Task: estimate the r²SCAN-D4//ωB97X-D3(BJ) result for gaseous AlH3 (name: aluminium trihydride) (remark: not checked against measurements).
Answer: vertical electron affinity 0.40 eV, AEA 0.56 eV and VDE of the anion 1.10 eV

Task: estimate the rev-vdW-DF2//PBE0-D3(BJ) result for the gas-phase reaction cymene → cyclo[C(C(CH3)2)CHCHC(CH3)CHCH] + H (cymene: p-cymene) (remark: not checked against measurements).
Answer: molar enthalpy of reaction at 298 K 348.0 kJ/mol

Q: What does transition-state theory with Eckart tunneling on ωB97M-V//ωB97X-D3(BJ) give for the formation of SiH$_3$ and HI from SiH$_3$I and a free H atom via gas-phase abstraction?
A: The decadic logarithm of the fraction of reactive collisions in the infinite-pressure limit at 100 °C is -5.4, the decadic logarithm of the fraction of reactive collisions in the infinite-pressure limit at 200 °C is -4.5, the decadic logarithm of the fraction of reactive collisions in the infinite-pressure limit at 300 °C is -3.9 and the decadic logarithm of the fraction of reactive collisions in the infinite-pressure limit at 400 °C is -3.5.

Task: estimate the optB88-vdW//rev-vdW-DF2 result for the dissociation step MoO$_2$(NH$_2$)Cl(ad) → MoO$_2$Cl(ad) + NH$_2$(ad) on β-Mo$_2$N(001) with mixed Mo/N termination (remark: this method puts whole depositions too far uphill).
Answer: energy change of the surface reaction, each species adsorbed on its own 0.78 eV

Task: estimate the a mean-field microkinetic model on optB88-vdW//rev-vdW-DF2 (worse than guessing on published processes) result for thermal ALD, film: NiSi$_2$, starting surface: NiSi$_2$(111), Si-terminated, pulse sequence: NiCl$_2$, SiH$_2$Cl$_2$ (doses: 10 Pa for 2 s then 100 Pa for 10 s, with 5 s purges) (remark: this model missed its lab check; growth from the precursor alone may be false; some by-products' volatility is assumed; saturation is unsure, as dense layers rebuild the surface; self-limited growth, off the film's composition).
Answer: net Ni loading per cycle at T = 200 °C 3.3 atoms/nm² and net Si loading per cycle at T = 200 °C 1.6 atoms/nm²

Task: estimate the r²SCAN with HSE06 band edges result for C incorporated on the Ge sublattice in zinc-blende GeSi.
Answer: single stable charge state of the dopant 0.00 e

Q: What does RPBE//rev-vdW-DF2 give for the reaction AlH(CH3)2F* + TiF3* → Ti(CH3)F3* + AlH(CH3)F* on Al-terminated Al3Ti(110)?
A: The transition-state energy relative to the separately adsorbed reactants is 0.76 eV.

Task: estimate the DFT (r2SCAN) result for an O atom (bonded to 3 In and 1 Ga; 3.57 Å from the defect) at interstitial H (charge -1; as a hydroxyl; nearest metals Ga at 2.5 Å, In at 2.6 Å, In at 2.8 Å, In at 2.8 Å and In at 3.1 Å) in a-InGaZnO$_4$ at a low density of 5.24 g/cm³ (remark: not checked against measurements; a learned potential made the glass; metals trap two of the electrons, and in HSE06 such forms are almost never as stable as charge +1; without the cell's charged background, about 0.2 eV higher per unit of positive charge; with the core hole its sign may differ).
Answer: initial-state O 1s binding energy relative to the average for oxygen in the defect-free film 0.18 eV and initial-state O 1s core-level binding energy shift relative to the same atom in the defect-free structure 0.17 eV

Task: estimate the r²SCAN on HSE06 geometries result for the complex formed by Mg incorporated on the Zn sublattice and a Zn vacancy defect in B4 OZn (charge +1, spin 3/2, about Cs symmetry, nucleus: Mg with 4 O at 1.92 to 1.98 Å, part of the defect, 4.74 Å from the atom with the most spin).
Answer: ²⁵Mg NQCC -4.15 MHz and N↑ − N↓ in the atom's Voronoi cell -0.002 electrons

Task: estimate the LAK on r²SCAN geometries result for an O atom (bonded to 4 In; 3.21 Å from the defect) at an O vacancy (charge +2; the missing O was bonded to 2 In and 1 Zn; nearest metals Zn at 2.0 Å, In at 2.4 Å, In at 2.5 Å, In at 3.4 Å and In at 3.5 Å) in In-Ga-Zn oxide (amorphous, 5:1:3 metal atomic ratio) (remark: such values missed their lab check; a learned potential made the glass).
Answer: oxygen-17 quadrupolar coupling C_Q -2.53 MHz

Task: estimate the r²SCAN+rVV10 result for Zn-doped m-ZrO$_2$ (P21/c), 3.12 cat% Zn, with 1.56% compensating O vacancies (zero stress, one Zr$_{31}$ZnO$_{63}$ special quasirandom structure (SQS)) (remark: not checked against measurements).
Answer: energy difference from the polar Pca2_1 phase, E − E(Pca2_1) -34.7 meV per formula unit

Q: What does HISS give for a Hf vacancy defect in zircon-type HfO$_4$Si (spin state with total moment 0 μB for defect charge 0 and 1 μB for defect charge -1) (remark: one charge is never the lowest (negative U); this method missed its lab check)?
A: The acceptor level (0/-) above E$_v$ is 2.50 eV and the acceptor level (0/-) below E$_c$ is 5.71 eV.

Task: estimate the HSE06-D3(BJ)//r²SCAN+rVV10 result for the reaction O-H* + HfCl4 → O-HfCl3* + HCl at a full inhibitor layer of bis(dimethylamino)dimethylsilane (bound by SiMe2(NMe2)2 + H* → SiC4H12N* + C2H7N; 3.1 per nm²) on amorphous Ta2O5 with 4.7 OH per nm² (1.27 nm² cell) (remark: not checked against measurements; one patch of a glass that a learned potential made; the separated products may be too high; the slab has a lower form).
Answer: reaction energy from the separated reactants to the separated products 0.75 eV

Task: estimate the LAK on r²SCAN geometries result for an In atom (bonded to 4 O; 3.40 Å from the defect) at an O vacancy holding one H (charge +1; as H on metal; the missing O was bonded to 4 Zn; nearest metals Zn at 1.9 Å, Zn at 2.1 Å, Zn at 2.4 Å, Zn at 2.8 Å and Zn at 2.9 Å) in In-Ga-Zn oxide (amorphous, 1:1:4 metal atomic ratio) (remark: such values missed their lab check, which had only other elements; a learned potential made the glass).
Answer: ¹¹⁵In quadrupolar coupling constant C_Q -139 MHz

Task: estimate the DD-PBE0 on r²SCAN geometries result for germanium interstitial in amorphous Si$_3$N$_4$ (defect charge +2, E$_F$ at mid-gap, mean over cells (lowest-energy site in each)) (remark: not checked against measurements; a learned potential made the glass; the guest binds to a flaw of the glass in some cells).
Answer: incorporation energy relative to an isolated Ge atom -1.08 eV

Q: What does DFT-PBEsol give for the Σ31 (651)[-111] symmetric tilt grain boundary in rock-salt TiN (remark: not checked against measurements)?
A: The grain boundary energy per unit area is 2.320 J m⁻².

Q: What does optB88-vdW//r²SCAN+rVV10 give for the reaction C2H3O2* → CH3* + CO2 at a full inhibitor layer of acetic acid (bound by AcOH → C2H3O2* + ½ H2; 6.7 per nm²) on clean copper (111) surface (supercell area of 1.48 nm²) (remark: r2SCAN+rVV10 missed its lab check on layers' densities and losses; the gaseous product is hardly bound there)?
A: The energy change of reaction, with the products still adsorbed is 2.23 eV.

Task: estimate the r²SCAN-D4//ωB97X-D3(BJ) result for gaseous Ni(C2H4)(CO) (name: carbonyl(ethylene)nickel) (remark: not checked against measurements).
Answer: vertical electron affinity 0.46 eV

Task: estimate the HISS result for a regular Si-Si bond near the interface of SiO2 on Si0.75Ge0.25(001) strained to Si (1.6 Å into the Si0.75Ge0.25 from interface 1, total charge +1, reaction: Si-H-Si → Si-Si + H on a nearby anion) (remark: one path at one site in one model; the products have a lower arrangement; not checked against measurements).
Answer: back-reaction barrier, E$_b$,rev 1.12 eV and E$_{FS}$ − E$_{IS}$ 0.61 eV

Task: estimate the r²SCAN+rVV10 result for the reaction Al-O + H2S → Al-SH + H-O of one molecule with one Al-O bond in Al$_2$O$_3$ with an amorphous structure (bond selected as typical, Al–O distance 1.77 Å, first shell of 5 O for the attacked Al and 3 Al for the leaving O, Al–O–Al angles involving the bond 127°, 130°) (remark: this method missed its lab check on reaction energies; a learned potential made the glass; other bonds change too; the search is unsure in glasses with a metal; the molecule falls apart with no barrier; the attacked bond doesn't fully break; includes a lasting rearrangement of the glass).
Answer: Gibbs free energy of reaction at 25 °C with each gas at 1 bar 4.26 eV, Gibbs free energy of reaction at 400 °C with each gas at 1 bar 4.92 eV and Gibbs free energy of reaction at 900 °C with each gas at 1 bar 5.75 eV

Task: estimate the r²SCAN-D4/SMD//B3LYP-D4 with no outer waters result for the aqueous equilibrium [Y(H2O)8]³⁺ + C6H5O7³⁻ ⇌ [Y(C6H5O7)(H2O)5] + 3 H2O (ligand, in any protonation state: citrate) (remark: the same calculation in ωB97M-V/SMD missed its lab check; the method's mean absolute error on like measurements is 8.8 log units).
Answer: binding constant expressed as log10 K at 25 °C 23.2

Task: estimate the r²SCAN+SOC + Boltzmann transport with a constant mean free path result for B2 AuY (r²SCAN geometry) (remark: the same calculation in r2SCAN missed its lab check).
Answer: apparent carrier conc. n$_{Hall}$ at 295 K (from magnitude of avg. R$_H$) 38.7 ×10²² cm⁻³ and Hall-effect mobility at 295 K per nm of carrier mean free path 0.121 cm²/Vs

Q: What does HSE06 ΔSCF on r²SCAN+rVV10 geometries give for a Si atom (bonded to 4 Cl, and to N of the surface) of intact adsorbed SiCl4 on β-Si$_3$N$_4$ (0001) surface without adsorbates (at a coverage of 0.67/nm²) (remark: not checked against measurements; the surface is metastable, as it has a lower form; at best metastable, as a reacted form is lower; less sure, as electrons probably drifted into a level that the hole pulls down)?
A: The ΔBE(Si 2p3/2) vs. gas-phase SiCl$_4$ (reference Si bonded to 4 Cl) is -0.13 eV.

Q: What does harmonic free energies on rev-vdW-DF2 give for layer of Cl adatoms on the Si-terminated (110) surface of Mo$_5$Si$_3$ (A = 1.01 nm²) (remark: not checked against measurements; rough, and ignores reactions)?
A: The thermodynamic equilibrium coverage (T = 200 °C, p = 10 Pa Cl$_2$) is 9.0 per nm², the thermodynamic equilibrium coverage (T = 300 °C, p = 10 Pa Cl$_2$) is 9.0 per nm² and the thermodynamic equilibrium coverage (T = 400 °C, p = 10 Pa Cl$_2$) is 7.0 per nm².

Q: What does RPBE on r²SCAN geometries give for an Al atom occupying an W site in amorphous WN (mean across local environments, one per site) (remark: not checked against measurements; a learned potential made the glass; only 2 sites gave a value; sites were chosen for an easy hop of the host's atom)?
A: The activation barrier for a jump into an adjacent vacant W site is 0.38 eV.

Task: estimate the r²SCAN+rVV10 result for the reaction EtOH → OEt* + H* (by O-H scission; EtOH = ethanol) on amorphous MoO3 with 4.1 OH per nm² (a model of molybdenum's native oxide) (1.46 nm² cell) (remark: one patch of a glass that a learned potential made).
Answer: Bader charge of the reacting Mo atom at the transition state 2.76 e and Bader charge of the reacting H atom at the transition state 0.65 e

Task: estimate the r²SCAN+rVV10 result for a van der Waals stack of 3 WS$_2$ monolayers in an AbA–CaC–AbA arrangement (planes listed from the bottom, A/B/C for anions, doped via symmetric top and back gates, Fermi-Dirac smearing of 300 K, atomic coordinates frozen) (remark: not checked against measurements).
Answer: fraction of carriers in layer 1 from the bottom at a hole density of 0.3×10¹³ cm⁻² 0.23, fraction of carriers in layer 2 from the bottom at a hole density of 0.3×10¹³ cm⁻² 0.54, fraction of carriers in layer 3 from the bottom at a hole density of 0.3×10¹³ cm⁻² 0.23, fraction of the doped electrons in layer 1 from the bottom at n = 0.3×10¹³ cm⁻² 0.21, fraction of the doped electrons in layer 2 from the bottom at n = 0.3×10¹³ cm⁻² 0.58 and fraction of the doped electrons in layer 3 from the bottom at n = 0.3×10¹³ cm⁻² 0.21

Q: What does r²SCAN + transition-state theory with a kT/h prefactor give for a regular Si-Si bond near the SiO$_2$/Si$_{0.5}$Ge$_{0.5}$(001) interface with Si$_{0.5}$Ge$_{0.5}$ strained to Si (1.6 Å into the Si0.5Ge0.5 from interface 1, total charge 0, reaction: among the atoms of Si-Si + H2O, a step that breaks Si-Si and O-H and forms Si-O, Si-H and Si-O) (remark: one path at one site in one model; a more direct path may be much lower; not checked against measurements)?
A: The log10 of the ZPE-corrected forward rate constant in s⁻¹ at 125 °C is -15.7, the log10 of the ZPE-corrected forward rate constant in s⁻¹ at 400 °C is -3.8, the zero-point-corrected log10 of the reverse reaction rate in s⁻¹ at 125 °C is -13.6 and the zero-point-corrected log10 of the reverse reaction rate in s⁻¹ at 400 °C is -2.6.

Task: estimate the HSE06 ΔSCF on r²SCAN+rVV10 geometries result for a surface Al atom (bonded to 3 N, and to Cl of the adsorbate; 0.1 Å above the adsorbate-free surface's top heavy atom) beside reacted SiMe3Cl (split into C3H9Si (on Al and N) and Cl (on Al)) on pristine AlN(10-10) (at a coverage of 1.08/nm²) (remark: its lab check passed, but had no case like this; other products may be lower).
Answer: Al 2p3/2 BE shift from the substrate signal 1.09 eV

Task: estimate the r²SCAN+rVV10//rev-vdW-DF2 result for gaseous AlC2H8N in the saturated vapor over solid Al3(NMe2)3H6 (molecular solid, P21/c, 4 f.u. per primitive cell) (remark: the same calculation in rev-vdW-DF2 missed its lab check on differences between like compounds; melting and decomposition are ignored).
Answer: mole fraction x at the 1 Torr vapor-pressure temperature 1e-08

Task: estimate the r²SCAN-D4//ωB97X-D3(BJ) result for gaseous Se(NH2)⁺ (singlet, cation of: amidoselenium).
Answer: S–T gap E$_{triplet}$ − E$_{singlet}$ (without ZPVE) 0.09 eV

Task: estimate the DFT (r2SCAN) result for an O atom (bonded to 3 Ga; 3.18 Å from the defect) at an O vacancy (charge 0; the missing O was bonded to 3 Ga; nearest metals Ga at 1.5 Å, Ga at 1.7 Å, Ga at 2.0 Å, Ga at 2.8 Å and Ga at 3.1 Å) in glassy Ga$_2$O$_3$ (remark: such values missed their lab check; a learned potential made the glass).
Answer: oxygen-17 quadrupolar coupling C_Q 4.83 MHz and η$_Q$ 0.37